compound & symmetry & method & result \\
\hline
GaSrZn & P63/mmc, hexagonal & PET-OMat-S (machine-learned potential) & shear modulus (Hill average) 19.63 GPa; Young's modulus (Hill average) 49.70 GPa; elastic constant C11 79.67 GPa; elastic constant C12 23.18 GPa; elastic constant C13 29.03 GPa; elastic constant C33 31.66 GPa \\
Al3As2InP2 & Pmm2, orthorhombic & PBEsol & shear modulus (Hill average) 38.30 GPa; Young's modulus (Hill average) 98.11 GPa; Poisson's ratio (Hill average) 0.281; Vickers hardness (empirical estimate) 5.784 GPa; longitudinal speed of sound in a polycrystal 5.821 km/s \\
AlGa2In2N5 & R-3m, rhombohedral & MACE-MPA-0 (machine-learned potential) & shear modulus (Hill average) 88.81 GPa; Young's modulus (Hill average) 231.4 GPa; elastic constant C11 342.7 GPa; elastic constant C12 149.7 GPa; elastic constant C13 95.88 GPa; elastic constant C33 393.9 GPa \\
AuLiO4Sr2 & P4/mmm, tetragonal & SevenNet-0 (machine-learned potential) & shear modulus (Hill average) 43.63 GPa; Young's modulus (Hill average) 111.6 GPa; elastic constant C11 211.5 GPa; elastic constant C12 53.66 GPa; elastic constant C13 26.18 GPa; elastic constant C33 143.1 GPa \\
Na4P2Ra & R-3m, rhombohedral & PET-MAD-S 1.6+D3(BJ) (machine-learned potential) & shear modulus (Hill average) 22.53 GPa; Young's modulus (Hill average) 55.03 GPa; elastic constant C11 70.57 GPa; elastic constant C12 21.97 GPa; elastic constant C13 11.24 GPa; elastic constant C33 67.07 GPa \\
Al7P2As2Sb3 & I-4m2 & PET-MAD-S 1.6 (machine-learned potential) & shear modulus (Hill average) 35.36 GPa; Young's modulus (Hill average) 89.22 GPa; elastic constant C11 114.1 GPa; elastic constant C12 25.41 GPa; elastic constant C13 46.64 GPa; elastic constant C33 95.65 GPa \\
Pb3S2Se & P-3m1, trigonal & LDA & shear modulus (Hill average) 34.24 GPa; Young's modulus (Hill average) 86.84 GPa; elastic constant C11 106.4 GPa; elastic constant C12 32.16 GPa; elastic constant C13 49.18 GPa; elastic constant C33 88.11 GPa \\
InBiO4 & Cmmm & PBEsol & shear modulus (Hill average) 57.81 GPa; Young's modulus (Hill average) 153.4 GPa; Poisson's ratio (Hill average) 0.327; longitudinal speed of sound in a polycrystal 5.313 km/s; transverse speed of sound in a polycrystal 2.693 km/s; elastic Debye temperature 377.8 K \\
AlCu2GaO4 & Pmma, orthorhombic & PET-OMAD-S (machine-learned potential) & shear modulus (Hill average) 69.27 GPa; Young's modulus (Hill average) 183.0 GPa; Poisson's ratio (Hill average) 0.321; longitudinal speed of sound in a polycrystal 6.769 km/s; transverse speed of sound in a polycrystal 3.477 km/s; elastic Debye temperature 530.7 K \\
Ga2Rh3V & P4/mmm, tetragonal & PET-OMat-S (machine-learned potential) & shear modulus (Hill average) 77.23 GPa; Young's modulus (Hill average) 203.9 GPa; elastic constant C11 309.1 GPa; elastic constant C12 95.37 GPa; elastic constant C13 163.4 GPa; elastic constant C33 239.9 GPa \\
Mo2Si6W & C222, orthorhombic & PET-MAD-S 1.6 (machine-learned potential) & shear modulus (Hill average) 139.2 GPa; Young's modulus (Hill average) 334.6 GPa; Poisson's ratio (Hill average) 0.202; longitudinal speed of sound in a polycrystal 7.014 km/s; transverse speed of sound in a polycrystal 4.288 km/s; elastic Debye temperature 595.6 K \\
C4TaTi2W & Pmm2, orthorhombic & PET-OMat-S (machine-learned potential) & shear modulus (Hill average) 111.3 GPa; Young's modulus (Hill average) 291.2 GPa; Poisson's ratio (Hill average) 0.309; longitudinal speed of sound in a polycrystal 6.442 km/s; transverse speed of sound in a polycrystal 3.389 km/s; elastic Debye temperature 508.9 K \\
SrSF6 & C2 & PET-MAD-S 1.6+D3(BJ) (machine-learned potential) & shear modulus (Hill average) 12.36 GPa; Young's modulus (Hill average) 32.50 GPa; Poisson's ratio (Hill average) 0.315; longitudinal speed of sound in a polycrystal 3.683 km/s; transverse speed of sound in a polycrystal 1.914 km/s; elastic Debye temperature 262.2 K \\
AsCdPSn & Cc, monoclinic & PBEsol & shear modulus (Hill average) 26.53 GPa; Young's modulus (Hill average) 69.23 GPa; highest zone-centre vibration of the computed cell 323.6 cm⁻¹; Poisson's ratio (Hill average) 0.305; longitudinal speed of sound in a polycrystal 4.226 km/s; transverse speed of sound in a polycrystal 2.240 km/s \\
CdPt6Rh3Zn2 & C2/m, monoclinic & MACE-MPA-0 (machine-learned potential) & shear modulus (Hill average) 78.51 GPa; Young's modulus (Hill average) 210.0 GPa; highest zone-centre vibration of the computed cell 204.3 cm⁻¹; energy of mixing from RhPt2Zn and RhPt2Cd in the Cmmm structure 3.392 meV/atom; Poisson's ratio (Hill average) 0.338; longitudinal speed of sound in a polycrystal 4.506 km/s \\
AgAlZn2 & Pmmn, orthorhombic & PET-OMAD-S (machine-learned potential) & shear modulus (Hill average) 20.30 GPa; Young's modulus (Hill average) 56.46 GPa; Poisson's ratio (Hill average) 0.391; longitudinal speed of sound in a polycrystal 3.936 km/s; transverse speed of sound in a polycrystal 1.668 km/s; elastic Debye temperature 227.1 K \\
O4SiTi & I-4, tetragonal & rigid-ion Morse (force field) & shear modulus (Hill average) 34.39 GPa; Young's modulus (Hill average) 93.32 GPa; elastic constant C11 132.7 GPa; elastic constant C12 96.51 GPa; elastic constant C44 52.79 GPa; Poisson's ratio (Hill average) 0.357 \\
HfIn2Tl & I-4m2, tetragonal & PET-OMat-S (machine-learned potential) & shear modulus (Hill average) 30.96 GPa; Young's modulus (Hill average) 80.79 GPa; elastic constant C11 95.87 GPa; elastic constant C12 57.99 GPa; elastic constant C13 51.27 GPa; elastic constant C33 107.5 GPa \\
Si3GeSn2 & I-4m2 & GFN1-xTB (tight binding) & shear modulus (Hill average) 27.38 GPa; Young's modulus (Hill average) 72.73 GPa; elastic constant C11 111.9 GPa; elastic constant C12 42.21 GPa; elastic constant C13 57.90 GPa; elastic constant C33 95.79 GPa \\
As4In5P & I-4m2, tetragonal & PBEsol & shear modulus (Hill average) 27.37 GPa; Young's modulus (Hill average) 70.88 GPa; elastic constant C11 100.1 GPa; elastic constant C12 27.35 GPa; elastic constant C13 45.69 GPa; elastic constant C33 80.98 GPa \\
AsBiSr2Zn & Cmc21, orthorhombic & PBEsol & shear modulus (Hill average) 24.40 GPa; Young's modulus (Hill average) 59.64 GPa; Poisson's ratio (Hill average) 0.222; longitudinal speed of sound in a polycrystal 3.429 km/s; transverse speed of sound in a polycrystal 2.049 km/s; elastic Debye temperature 217.3 K \\
Ge5SiSn4 & R3m, rhombohedral & PET-OMat-S (machine-learned potential) & shear modulus (Hill average) 29.46 GPa; Young's modulus (Hill average) 73.29 GPa; elastic constant C11 91.59 GPa; elastic constant C12 28.91 GPa; elastic constant C13 22.11 GPa; elastic constant C33 99.41 GPa \\
CuNa4O2RbSe & P4/mmm, tetragonal & MACE-MPA-0 (machine-learned potential) & shear modulus (Hill average) 17.33 GPa; Young's modulus (Hill average) 44.83 GPa; elastic constant C11 64.68 GPa; elastic constant C12 28.30 GPa; elastic constant C13 16.31 GPa; elastic constant C33 73.55 GPa \\
CdScAu2Si2 & P-6m2 & PET-OMAD-S (machine-learned potential) & shear modulus (Hill average) 44.50 GPa; Young's modulus (Hill average) 117.2 GPa; elastic constant C11 193.8 GPa; elastic constant C12 91.53 GPa; elastic constant C13 69.22 GPa; elastic constant C33 137.7 GPa \\